Simulation summary

DFT (LDA) run on Zr2IrNi3Si4 (P-4m2) finished: average DOS within approximately ±0.4 eV of the Fermi level = 0.428 states/eV per atom
DFT-HSE06 run on Y8As4P3S (R-3m) finished: average DOS within approximately ±0.4 eV of the Fermi level = 0.144 states/eV per atom
rev-vdW-DF2 run on MgZrPdAg (F-43m), neutral Ag-on-Zr antisite, 32-atom cell finished: average DOS within approximately ±0.4 eV of the Fermi level = 0.644 states/eV per atom
MS-PBEl run on PtTe (R-3m) finished: average DOS within approximately ±0.4 eV of the Fermi level = 0.435 states/eV per atom
HSEsol run on Zr5GaSn3 (P63/mcm) finished: average DOS within approximately ±0.4 eV of the Fermi level = 0.489 states/eV per atom
DFT-PBEsol run on B2 ScZn (Pm-3m), neutral Zn vacancy, 32-atom cell finished: average DOS within approximately ±0.4 eV of the Fermi level = 0.931 states/eV per atom
DFT-PBEsol run on Ti4GeSi (P4/mcc), neutral Ge vacancy, 24-atom cell finished: average DOS within approximately ±0.4 eV of the Fermi level = 0.795 states/eV per atom
DFT-HSE06 run on paramelaconite (Cu4O3), W incorporated on the Cu sublattice (4-fold site), 1 out of 16 finished: average DOS within approximately ±0.4 eV of the Fermi level = 0.122 states/eV per atom, spin polarization near the Fermi level = -70.49 %, net magnetic moment of the simulation cell (spin only) = 5 Bohr magnetons, maximum site-projected spin moment = 0.730 Bohr magnetons
DFT-HSE06 run on Ba2Au3Zn4Al (P-4m2), neutral Zn-site vacancy (site 2 of 3), simulation box of 40 atoms finished: average DOS within approximately ±0.4 eV of the Fermi level = 0.426 states/eV per atom
DFT-PBEsol run on BaOsFeO6 (P312) (remark: doubtful) finished: average DOS within approximately ±0.4 eV of the Fermi level = 0.488 states/eV per atom, maximum site-projected spin moment = 1.262 Bohr magnetons
DFT-r2SCAN run on GdFeSi (P4/nmm) finished: average DOS within approximately ±0.4 eV of the Fermi level = 0.735 states/eV per atom, spin polarization near the Fermi level = 0.74 %, maximum site-projected spin moment = 7.277 Bohr magnetons
r2SCAN+D3(BJ) run on ordered Hf0.5Zr0.5SeTe (P3m1), Nb incorporated on the Zr sublattice (site 1 of 2), 1 out of 6 finished: average DOS within approximately ±0.4 eV of the Fermi level = 0.295 states/eV per atom
r2SCAN+SOC run on Ti2NbSn (Ama2), neutral Ti-site vacancy (site 1 of 2), simulation box of 32 atoms finished: average DOS within approximately ±0.4 eV of the Fermi level = 1.183 states/eV per atom
DFT-PBEsol run on Hf6PdIn2 (P-62m), neutral Hf-on-In antisite, 27-atom cell finished: average DOS within approximately ±0.4 eV of the Fermi level = 0.918 states/eV per atom
DFT-PBEsol run on YMnPt6 (P4/mmm), Zn incorporated on the Pt sublattice (next to 4 Mn and 8 Pt), 1 out of 24 finished: average DOS within approximately ±0.4 eV of the Fermi level = 0.695 states/eV per atom, spin polarization near the Fermi level = 20.53 %, maximum site-projected spin moment = 3.814 Bohr magnetons
DFT-HSE06 run on Sr3Ti2AlO9 (P-3m1), Hf incorporated on the Ti sublattice, 1 out of 6 finished: average DOS within approximately ±0.4 eV of the Fermi level = 0.310 states/eV per atom